Relaxed structures from a DFT study of randomly placed Ge atoms on Al sites in Al3Sc (Pm-3m); 2.9 per 100 lattice sites, or 4% of the Al sites

They can include metastable forms, forms that only their symmetry keeps from distorting, and reference structures, such as a clean host or a free molecule. Many lattices were held, and may come from another functional. Learned potentials proposed many of the starting structures, and made any amorphous part.

A periodic cell (150 Al, 6 Ge and 52 Sc atoms), relaxed in PBEsol with the lattice free:
208
Lattice="0.0017 8.1419 -12.2472 -0.0007 12.213 8.1649 16.253 0.0004 -0.002" pbc="T T T"
Sc 0.006 8.138 -12.24
Sc 8.126 8.141 -12.247
Sc 12.192 8.142 -12.244
Al 2.034 8.131 -10.205
Al 6.095 8.144 -10.206
Al 10.158 8.145 -10.206
Al 14.225 8.135 -10.204
Al 0.002 10.178 -10.206
Al 4.065 10.179 -10.21
Al 8.128 10.18 -10.21
Al 12.191 10.179 -10.208
Al 2.032 6.102 -8.158
Al 6.095 6.101 -8.165
Al 10.157 6.104 -8.164
Al 14.225 6.1 -8.164
Sc 0.003 8.139 -8.165
Sc 4.064 8.143 -8.164
Sc 8.125 8.141 -8.166
Sc 12.193 8.142 -8.165
Al 2.033 10.178 -8.172
Al 6.096 10.181 -8.169
Al 10.16 10.18 -8.169
Al 14.225 10.181 -8.166
Sc 4.067 12.216 -8.177
Sc 8.129 12.218 -8.171
Sc 12.192 12.216 -8.169
Sc 16.252 12.216 -8.172
Al 2.033 12.196 -6.164
Al 4.083 14.25 -6.165
Al 16.239 14.253 -6.162
Al 2.031 16.301 -6.159
Al 0.001 6.098 -6.131
Al 4.063 6.103 -6.124
Al 8.126 6.103 -6.124
Al 12.191 6.104 -6.125
Al 2.032 8.148 -6.127
Al 6.094 8.142 -6.125
Al 10.158 8.139 -6.129
Al 14.226 8.145 -6.127
Al 0.003 10.19 -6.119
Al 4.066 10.183 -6.13
Al 8.125 10.18 -6.132
Al 12.193 10.179 -6.131
Al 6.094 12.214 -6.128
Al 10.159 12.215 -6.132
Al 14.23 12.216 -6.122
Al 8.125 14.25 -6.127
Al 12.19 14.253 -6.132
Al 6.093 16.285 -6.121
Al 10.161 16.284 -6.125
Al 14.231 16.275 -6.082
Ge 2.086 14.251 -4.151
Sc 4.063 4.07 -4.081
Sc 8.127 4.068 -4.083
Sc 12.193 4.069 -4.084
Sc 16.251 4.07 -4.084
Al 2.032 6.104 -4.085
Al 6.095 6.106 -4.081
Al 10.159 6.103 -4.088
Al 14.223 6.104 -4.088
Sc 0.003 8.144 -4.09
Sc 4.062 8.144 -4.088
Sc 8.125 8.142 -4.087
Sc 12.192 8.14 -4.093
Al 2.032 10.19 -4.092
Al 6.089 10.185 -4.096
Al 10.155 10.177 -4.093
Al 14.234 10.192 -4.099
Sc 4.035 12.247 -4.09
Sc 8.128 12.215 -4.089
Sc 12.188 12.216 -4.093
Al 6.098 14.246 -4.079
Al 14.189 14.25 -4.096
Al 10.156 14.251 -4.086
Sc 4.038 16.249 -4.08
Sc 8.125 16.281 -4.08
Sc 12.188 16.283 -4.077
Al 2.034 18.306 -4.074
Al 6.089 18.311 -4.08
Al 10.155 18.32 -4.077
Al 14.235 18.306 -4.079
Sc 4.064 20.352 -4.083
Sc 0.045 12.303 -4.049
Sc 0.046 16.196 -4.034
Al 2.029 8.134 -2.072
Al 10.161 8.122 -2.076
Al 14.223 8.132 -2.076
Al 4.091 10.178 -2.082
Al 8.103 10.179 -2.082
Al 12.19 10.174 -2.118
Al 16.248 10.191 -2.119
Al 10.159 12.23 -2.071
Al 14.192 12.21 -2.069
Al 0.002 2.033 -2.042
Al 4.061 2.036 -2.04
Al 8.128 2.036 -2.04
Al 12.189 2.033 -2.042
Al 2.03 4.078 -2.04
Al 6.095 4.077 -2.04
Al 10.161 4.077 -2.041
Al 14.221 4.074 -2.041
Al 4.065 6.114 -2.038
Al 8.125 6.113 -2.04
Al 12.191 6.112 -2.04
Al 16.251 6.114 -2.039
Al 6.094 8.139 -2.041
Al 2.054 12.207 -2.04
Al 6.097 12.214 -2.04
Al 4.088 14.24 -2.007
Al 8.122 14.24 -2.035
Al 12.192 14.242 -2.033
Ge 16.192 14.243 -1.979
Al 2.062 16.303 -2.007
Al 6.097 16.279 -2.038
Al 10.155 16.277 -2.037
Al 14.189 16.298 -2.038
Al 0.002 18.307 -2.039
Al 4.072 18.317 -2.038
Al 8.123 18.315 -2.039
Al 12.184 18.321 -2.038
Al 2.032 2.038 0
Al 6.095 2.04 -0.002
Al 10.159 2.039 -0.001
Al 14.221 2.04 0.004
Sc -0.001 4.077 -0.001
Sc 4.062 4.078 -0.002
Sc 8.13 4.079 -0.002
Sc 12.19 4.077 -0.002
Al 2.024 6.122 -0.002
Al 6.096 6.126 -0.004
Al 10.166 6.121 -0.002
Al 14.22 6.124 -0.008
Sc 4.025 8.183 -0.003
Sc 8.167 8.184 -0.004
Sc 12.194 8.209 -0.007
Sc 16.248 8.213 -0.007
Ge 2.016 10.179 0.002
Al 6.096 10.178 -0.003
Ge 10.172 10.176 -0.003
Ge 14.225 10.182 -0.008
Sc 12.189 12.145 -0.002
Sc 4.026 12.173 0.002
Sc 8.168 12.17 0.001
Sc 16.247 12.178 -0.032
Al 2.05 14.233 0.025
Al 6.1 14.228 0.005
Al 10.163 14.233 0.004
Al 14.184 14.233 0.016
Sc 16.251 16.247 -0.026
Sc 4.064 16.275 0.005
Sc 8.128 16.275 0.003
Sc 12.184 16.278 0.003
Al 2.029 4.08 2.036
Al 6.097 4.074 2.033
Al 10.161 4.079 2.037
Al 14.22 4.085 2.038
Al 4.063 6.116 2.03
Al 8.13 6.116 2.031
Al 12.187 6.115 2.034
Al 16.251 6.116 2.032
Al 6.097 8.143 2.031
Al 14.22 8.108 2.029
Al 6.095 12.214 2.038
Al 14.223 12.248 2.031
Al -0.001 14.24 2.042
Al 4.065 14.239 2.045
Al 8.129 14.238 2.04
Al 12.181 14.239 2.045
Al 2.028 16.275 2.043
Al 6.095 16.279 2.042
Al 10.158 16.276 2.043
Al 14.223 16.271 2.036
Al 2.024 8.124 2.069
Al 10.165 8.124 2.071
Al 0.01 10.184 2.069
Al 4.076 10.179 2.073
Al 8.113 10.178 2.076
Al 12.18 10.177 2.076
Al 2.023 12.232 2.076
Al 10.164 12.23 2.078
Al 2.025 6.114 4.085
Al 6.1 6.11 4.066
Al 10.165 6.113 4.08
Al 14.219 6.111 4.078
Sc 4.064 8.144 4.076
Sc 8.128 8.142 4.084
Sc 12.227 8.177 4.086
Sc 16.215 8.178 4.082
Al 2.028 10.179 4.083
Al 6.095 10.178 4.093
Al 10.162 10.178 4.089
Ge 14.223 10.176 4.094
Sc 4.06 12.212 4.088
Sc 8.127 12.213 4.087
Sc 12.229 12.177 4.089
Sc 16.216 12.177 4.087
Al 2.022 14.243 4.085
Al 6.094 14.247 4.085
Al 10.166 14.242 4.088
Al 14.223 14.244 4.081
Al 4.059 10.173 6.132
Al 8.128 10.177 6.13
Al 2.028 12.208 6.127
Al 6.093 12.213 6.127
Al 10.16 12.217 6.126
Al 0.017 10.162 6.178
Al 12.175 10.176 6.165
Al 14.224 12.225 6.162

A periodic cell (150 Al, 6 Ge and 52 Sc atoms), relaxed in PBEsol with the lattice free:
208
Lattice="-12.2119 -8.1542 -4.0696 -8.138 4.0754 12.2024 -4.0704 12.2301 -8.1372" pbc="T T T"
Al -14.255 4.077 -10.17
Al -12.234 6.074 -10.183
Al -14.25 2.069 -8.162
Sc -12.173 8.15 -8.179
Sc -8.176 8.154 -8.172
Sc -16.317 4.077 -8.107
Sc -12.212 4.074 -8.137
Al -14.244 6.114 -8.143
Al -10.175 6.086 -8.121
Al -6.11 10.186 -8.129
Al -12.186 -2.072 -6.105
Ge -14.246 -0.001 -6.104
Al -10.173 -0.003 -6.111
Al -16.283 2.035 -6.106
Al -8.148 2.034 -6.107
Al -12.198 2.064 -6.106
Ge -18.323 4.074 -6.101
Al -14.251 4.081 -6.107
Al -10.173 4.075 -6.101
Al -16.257 6.143 -6.111
Al -12.216 6.119 -6.11
Al -8.134 6.119 -6.104
Al -6.106 8.149 -6.106
Al -14.231 8.155 -6.116
Al -10.17 8.152 -6.108
Al -8.144 10.189 -6.102
Al -4.079 10.187 -6.097
Al -6.106 12.226 -6.097
Sc -12.209 -4.08 -4.069
Al -14.243 -2.068 -4.053
Al -10.174 -2.038 -4.066
Sc -16.245 -0.005 -4.102
Sc -12.244 -0.001 -4.109
Sc -8.142 0.002 -4.072
Al -18.313 2.008 -4.05
Al -10.181 2.033 -4.063
Al -6.108 2.04 -4.072
Sc -16.312 4.077 -4.104
Sc -12.211 4.078 -4.073
Sc -8.143 4.074 -4.068
Sc -4.07 4.075 -4.07
Al -18.29 6.139 -4.069
Al -14.245 6.112 -4.067
Al -10.175 6.114 -4.074
Al -6.103 6.117 -4.07
Sc -16.275 8.152 -4.073
Sc -12.207 8.151 -4.068
Sc -8.141 8.152 -4.066
Al -14.242 10.162 -4.054
Al -10.173 10.2 -4.071
Al -6.103 10.157 -4.087
Al -14.248 2.071 -4.043
Sc -4.036 8.148 -4.037
Sc -8.105 12.229 -4.036
Al -12.204 -6.121 -2.035
Al -14.245 -4.076 -2.035
Al -10.169 -4.083 -2.042
Ge -6.105 -4.07 -2.037
Al -16.28 -2.035 -2.038
Al -12.207 -2.033 -2.04
Al -8.16 -2.005 -2.034
Al -18.305 0.001 -2.041
Al -14.237 -0.004 -2.036
Al -10.189 0.006 -2.041
Al -6.116 0.005 -2.025
Al -16.277 2.035 -2.037
Al -12.214 2.034 -2.037
Al -8.146 2.035 -2.033
Al -4.073 2.038 -2.033
Al -18.277 4.056 -2.032
Al -14.253 4.078 -2.037
Al -10.186 4.079 -2.031
Al -6.109 4.071 -2.034
Al -2.034 4.075 -2.034
Ge -20.353 6.107 -2.04
Al -16.279 6.105 -2.036
Al -12.211 6.108 -2.035
Al -8.138 6.111 -2.035
Al -4.088 6.083 -2.034
Al -18.285 8.169 -2.037
Al -14.244 8.153 -2.037
Al -10.175 8.151 -2.035
Al -6.098 8.151 -2.033
Al -16.279 10.198 -2.037
Al -12.203 10.197 -2.04
Al -8.154 10.171 -2.028
Al -10.174 12.229 -2.043
Al -14.247 -6.088 -0.013
Sc -16.283 -4.077 -0.003
Sc -12.209 -4.077 -0.006
Al -10.17 -2.071 -0.02
Al -14.243 -2.037 -0.006
Al -6.106 -2.002 0.019
Sc -16.281 -0.005 0.002
Sc -12.178 -0.005 0.03
Sc -8.177 0.002 0.033
Sc -4.068 0.002 0.003
Sc -0.004 -0.002 0
Al -18.315 2.044 -0.005
Al -14.243 2.003 -0.029
Al -6.109 2.034 0.002
Al -2.034 2.038 0.005
Al -10.182 2.071 -0.023
Sc -20.35 4.11 -0.037
Sc -16.246 4.072 0.035
Sc -12.247 4.077 0.028
Sc -8.141 4.077 -0.001
Sc -4.07 4.073 0.002
Al -22.416 6.114 0.02
Al -18.284 6.106 0.013
Al -14.244 6.142 -0.017
Al -10.178 6.113 -0.004
Al -6.1 6.117 0.001
Sc -20.353 8.112 -0.037
Sc -16.278 8.151 -0.002
Sc -12.208 8.157 -0.005
Sc -8.138 8.152 -0.002
Al -18.318 10.158 -0.017
Al -14.248 10.197 -0.008
Al -10.167 10.2 -0.005
Sc -12.213 12.23 -0.004
Sc -8.104 12.262 -0.002
Al -10.201 14.263 -0.019
Al -14.251 -4.078 2.034
Al -16.277 -2.05 2.041
Al -12.227 -2.07 2.03
Al -8.117 -2.073 2.03
Al -18.317 -0.003 2.032
Al -14.239 -0.005 2.033
Ge -10.173 0 2.032
Al -6.103 0.003 2.045
Al -20.343 2.048 2.024
Al -16.296 2.007 2.033
Al -12.211 2.037 2.031
Al -4.078 2.033 2.039
Al -8.127 2.066 2.035
Al -22.381 4.075 2.032
Al -18.321 4.072 2.038
Ge -14.246 4.082 2.032
Al -10.181 4.081 2.031
Al -6.103 4.081 2.034
Al -20.347 6.107 2.03
Al -16.299 6.141 2.037
Al -12.19 6.146 2.03
Al -8.144 6.117 2.031
Al -18.322 8.152 2.029
Al -14.241 8.152 2.032
Al -10.169 8.165 2.031
Al -16.264 10.163 2.031
Al -12.216 10.191 2.028
Al -8.135 10.2 2.029
Al -14.251 12.231 2.03
Al -10.192 12.213 2.022
Al -12.216 14.266 2.029
Sc -12.175 -0.006 4.033
Sc -8.177 -0.002 4.035
Sc -16.244 4.071 4.033
Sc -12.245 4.078 4.032
Sc -16.283 -4.113 4.1
Al -18.312 -2.044 4.066
Al -14.245 -2.04 4.071
Sc -20.346 -0.003 4.063
Sc -16.279 -0.004 4.065
Al -18.313 2.043 4.066
Al -14.24 2.002 4.093
Al -6.106 2.03 4.073
Al -10.18 2.073 4.087
Sc -20.383 4.074 4.099
Sc -8.139 4.079 4.065
Al -18.315 6.103 4.062
Al -14.243 6.146 4.086
Al -10.177 6.114 4.065
Al -6.103 6.115 4.07
Sc -16.279 8.153 4.067
Sc -12.206 8.158 4.066
Sc -8.134 8.154 4.064
Al -14.245 10.198 4.068
Al -10.165 10.196 4.07
Sc -12.207 12.229 4.062
Al -18.346 -4.062 6.099
Al -20.352 -2.04 6.098
Al -16.279 -2.045 6.102
Al -18.301 -0.009 6.108
Al -14.237 -0.01 6.1
Al -10.183 0.003 6.104
Al -16.287 2.033 6.099
Al -12.209 2.033 6.097
Al -8.142 2.033 6.093
Al -4.093 2.064 6.106
Al -14.244 4.078 6.093
Al -10.185 4.081 6.093
Al -6.105 4.079 6.103
Al -12.207 6.111 6.095
Al -8.144 6.114 6.099
Al -14.244 8.162 6.103
Al -10.17 8.15 6.095
Al -12.211 10.195 6.1
Al -18.308 -2.041 8.132
Al -10.181 2.036 8.127
Al -14.244 2.066 8.112
Sc -12.213 4.078 8.135
Sc -8.143 4.074 8.131
Al -10.174 6.114 8.134
Al -10.17 10.162 8.115
Sc -16.242 -0.003 8.166
Sc -12.245 -0.001 8.169
Al -12.196 2.066 10.169
Al -10.173 4.079 10.167

A periodic cell (150 Al, 6 Ge and 52 Sc atoms), relaxed in PBEsol with the lattice free:
208
Lattice="-4.0733 12.1829 -0.0005 -0.0002 0.0006 -16.2571 -16.2864 -4.0586 0" pbc="T T T"
Sc -4.064 -0.002 -16.255
Sc -8.139 0.061 -16.254
Al -6.047 2.032 -16.255
Al -2.03 2.035 -16.253
Sc -8.145 4.001 -16.256
Al -18.316 6.095 -16.252
Al -10.172 6.089 -16.254
Al -6.117 6.088 -16.255
Sc -12.214 8.123 -16.254
Sc -8.145 8.12 -16.255
Sc -4.076 8.124 -16.256
Al -10.183 10.157 -16.255
Al -6.108 10.151 -16.256
Sc -4.075 12.18 -16.255
Al -14.289 -2.029 -16.241
Al -10.141 -2.023 -16.235
Al -14.223 2.031 -16.239
Al -2.069 6.096 -16.242
Al -14.256 -0.013 -14.259
Al -16.308 2.035 -14.258
Al -12.203 2.024 -14.256
Al -14.26 4.083 -14.259
Al -16.294 -2.016 -14.226
Al -12.221 -2.029 -14.228
Al -8.14 -2.016 -14.23
Al -10.212 -0.015 -14.227
Al -6.078 -0.018 -14.227
Al -2.03 0.004 -14.221
Ge -8.152 2.032 -14.24
Al -4.06 2.032 -14.22
Al -18.315 4.072 -14.224
Al -10.21 4.082 -14.224
Al -6.084 4.081 -14.227
Al -2.028 4.061 -14.22
Al -16.292 6.092 -14.241
Al -12.223 6.092 -14.221
Al -8.147 6.076 -14.231
Al -4.071 6.095 -14.221
Al -18.32 8.124 -14.23
Al -14.259 8.126 -14.231
Al -10.18 8.12 -14.224
Al -6.109 8.115 -14.223
Al -8.141 10.148 -14.224
Al -4.068 10.15 -14.224
Al -14.254 -2.023 -12.202
Al -10.183 -2.014 -12.2
Sc -16.25 0.04 -12.19
Sc -12.255 0.036 -12.193
Sc -8.143 0.043 -12.233
Sc -4.066 0.002 -12.192
Al -18.317 2.036 -12.194
Ge -14.255 2.034 -12.193
Al -10.219 2.035 -12.179
Al -6.074 2.032 -12.173
Al -2.021 2.042 -12.189
Sc -16.252 4.03 -12.192
Sc -12.257 4.028 -12.192
Sc -8.146 4.022 -12.228
Sc -4.07 4.063 -12.19
Al -18.312 6.086 -12.193
Al -14.254 6.087 -12.199
Al -10.187 6.08 -12.19
Al -6.114 6.088 -12.189
Sc -20.353 8.122 -12.195
Sc -16.289 8.123 -12.199
Sc -12.219 8.124 -12.2
Sc -8.148 8.118 -12.195
Sc -4.071 8.123 -12.191
Al -10.181 10.157 -12.195
Al -6.107 10.152 -12.19
Al -16.283 -2.027 -10.165
Al -12.23 -2.027 -10.196
Al -8.128 -2.019 -10.204
Al -10.178 0.015 -10.198
Al -6.112 0.001 -10.161
Al -2.031 0.001 -10.162
Al -8.147 2.028 -10.162
Al -4.068 2.03 -10.159
Al -18.318 4.069 -10.162
Al -10.183 4.065 -10.166
Al -6.114 4.061 -10.162
Al -2.033 4.062 -10.163
Al -16.292 6.094 -10.159
Al -12.213 6.093 -10.162
Al -8.152 6.081 -10.172
Al -4.072 6.091 -10.16
Al -18.319 8.126 -10.158
Al -14.251 8.106 -10.194
Al -10.186 8.12 -10.162
Al -6.111 8.122 -10.163
Al -8.15 10.15 -10.163
Al -4.069 10.152 -10.161
Al -14.247 -0.013 -10.124
Al -16.304 2.034 -10.129
Al -12.204 2.029 -10.124
Al -14.25 4.087 -10.127
Sc -16.284 -4.058 -8.128
Al -14.244 -2.031 -8.117
Ge -10.175 -2.026 -8.129
Sc -16.286 0.003 -8.127
Sc -12.177 -0.038 -8.127
Sc -8.179 -0.032 -8.13
Sc -4.07 0 -8.131
Al -14.242 2.024 -8.117
Al -10.176 2.025 -8.124
Al -6.118 2.023 -8.129
Al -2.033 2.033 -8.131
Sc -16.283 4.064 -8.123
Sc -12.215 4.063 -8.123
Sc -8.15 4.061 -8.13
Sc -4.075 4.059 -8.131
Al -18.31 6.105 -8.126
Al -14.251 6.104 -8.121
Al -10.191 6.101 -8.131
Al -6.112 6.09 -8.131
Al -2.04 6.094 -8.12
Sc -8.148 8.118 -8.133
Sc -4.071 8.125 -8.13
Sc -16.25 8.161 -8.128
Sc -12.252 8.163 -8.132
Al -10.185 10.155 -8.132
Al -6.109 10.152 -8.131
Al -16.287 -2.021 -6.092
Al -12.234 -2.031 -6.061
Al -8.118 -2.022 -6.062
Al -14.248 0.003 -6.094
Al -10.177 0.017 -6.062
Al -6.111 0.001 -6.101
Al -2.035 0 -6.099
Al -16.286 2.033 -6.091
Al -12.217 2.018 -6.096
Al -8.143 2.027 -6.096
Al -4.069 2.029 -6.103
Al -18.319 4.071 -6.095
Al -14.254 4.071 -6.091
Al -10.177 4.06 -6.094
Al -6.114 4.062 -6.098
Al -2.035 4.062 -6.097
Al -16.289 6.099 -6.083
Al -12.217 6.098 -6.101
Al -8.147 6.083 -6.091
Al -4.083 6.092 -6.103
Al -18.316 8.121 -6.096
Al -14.254 8.108 -6.062
Al -10.183 8.121 -6.102
Al -6.113 8.121 -6.099
Al -8.152 10.15 -6.101
Al -4.07 10.153 -6.1
Al -14.288 -2.026 -4.079
Al -10.141 -2.025 -4.078
Sc -4.069 -0.002 -4.068
Sc -0.003 -0.002 -4.067
Al -14.22 2.03 -4.088
Al -10.212 2.031 -4.076
Al -6.076 2.031 -4.082
Al -2.033 2.034 -4.069
Sc -12.215 4.065 -4.068
Sc -4.074 4.062 -4.069
Al -18.317 6.096 -4.071
Al -14.259 6.093 -4.063
Al -10.173 6.089 -4.066
Al -6.117 6.088 -4.067
Al -2.067 6.095 -4.083
Sc -12.21 8.123 -4.061
Sc -8.146 8.12 -4.064
Sc -4.077 8.123 -4.069
Al -10.178 10.156 -4.061
Al -6.11 10.151 -4.067
Sc -16.291 0.036 -4.035
Sc -12.214 -0.035 -4.031
Sc -8.138 0.037 -4.029
Sc -16.287 4.03 -4.033
Sc -8.145 4.024 -4.031
Sc -16.287 8.16 -4.025
Al -16.294 -2.025 -2.034
Ge -12.214 -2.031 -2.029
Al -8.138 -2.019 -2.022
Al -14.255 0.003 -2.035
Al -10.171 0.001 -2.026
Al -6.078 -0.021 -2.028
Al -2.036 0.006 -2.033
Ge -16.288 2.035 -2.038
Al -12.222 2.027 -2.038
Ge -8.138 2.031 -2.018
Al -4.071 2.027 -2.037
Al -2.066 4.046 -2.035
Al -18.355 4.093 -2.035
Al -14.225 4.082 -2.036
Al -10.201 4.076 -2.029
Al -6.084 4.084 -2.03
Al -16.29 6.094 -2.034
Al -12.21 6.096 -2.033
Al -8.145 6.077 -2.025
Al -4.075 6.095 -2.035
Al -18.357 8.101 -2.033
Al -14.219 8.108 -2.029
Al -10.175 8.124 -2.029
Al -6.112 8.113 -2.032
Al -8.14 10.148 -2.032
Al -4.085 10.151 -2.034
Sc -16.292 0.038 -0.035
Sc -12.218 -0.035 -0.033
Al -10.238 2.028 -0.001
Sc -16.289 4.03 -0.039
Sc -12.218 4.066 -0.003
Sc -4.069 4.063 0.001
Al -14.262 6.098 0
Sc -16.288 8.159 -0.037
